the V_O+H complex in a-InSnO with In:Sn = 5:1 (averaged across sites) was studied in r2SCAN (remark: a learned potential made the glass; not checked against measurements; the RPA puts such levels lower in energy; some of its traps are shallow in r2SCAN, and may ionise in a larger cell; leaves out sites that trap nothing; at some sites another trap is over 1 eV lower), where its charge-state transition level (+1/−1) under the CBM equals -1.39 eV and its depth of the ε(+1/-1) transition level below the CBM, after any downhill hop at each charge equals -1.57 eV.